Computed values

- MgCdO2 [#129]: mBJ calculated band gap Eg 2.38 eV